{"compound": "TaNb4", "space_group": "I4/m", "system": "(001) surface, 6.5 Å film", "method": "r²SCAN", "work function [eV]": 3.56}
{"compound": "hexagonal SrAuAg intermetallic", "space_group": "P6̄m2", "system": "(112̄0) slab, 9.4 Å thick", "method": "rMS-RPBEl", "remark": "doubtful", "work function [eV]": 3.12}
{"compound": "orthorhombic palladium gallium germanide Pd₈GaGe₂(001)", "space_group": "Immm", "system": "5.8 Å thick", "method": "HSE06", "work function [eV]": 5.00}
{"compound": "cubic cobalt silver selenide Co₄AgSe₈(001)", "space_group": "F4̄3m", "system": "10.0 Å thick", "method": "HSE12", "work function [eV]": 5.90}
{"compound": "Sr3As2", "space_group": "Immm", "system": "(100) surface, 6.8 Å film", "method": "GAM", "work function [eV]": 3.09}
{"compound": "Ti₂SiAsTe₂", "system": "point defect V_Si× in a sheet, 24-atom simulation cell", "method": "HSE06", "work function [eV]": 4.62}
{"compound": "Ti2Se", "space_group": "C2/m", "system": "(100) surface, 20.6 Å film", "method": "LDA", "work function [eV]": 4.31}
{"compound": "rhombohedral platinum palladium telluride PtPd₂Te₆(112̄0)", "space_group": "R3̄", "system": "10.5 Å thick", "method": "GGA-PBEsol", "work function [eV]": 4.90}